Tl3VCl6 (space group P21/c) was studied in r2SCAN+U+rVV10, where its hole mass (at 4° from c) equals 1.5 m_e, its hole mass (along b) equals 2.2 m_e and its hole mass (at 4° from the normal to the bc plane) equals 10 m_e.